compound, symmetry, system, theory, "trap depth of the deepest defect level, relative to the nearest band edge [eV]", donor CTL below the CB minimum [eV], acceptor ionisation energy (E_A − E_V) [eV], defect formation energy of interstitial hydrogen in the +1 charge state for E_F at the top of the valence band [eV]
alpha-As2Te3, C2/m, interstitial H, "r2SCAN+rVV10, against HSE06's band edges", 0.37, 0.37, 0.39, 1.37